First-principles data

PBEsol predicts that substitutional Co on the Cu site in intermetallic MgNi2Cu3 in C2/m, monoclinic (1 in 18) has a unit-cell edge length a of 8.820 Å, a b of 5.093 Å, a cell parameter along the c axis of 6.914 Å, a mean distance between the dopant and its 12 nearest neighbours of 2.543 Å and a ΔV_atom/V_atom of -0.300 %.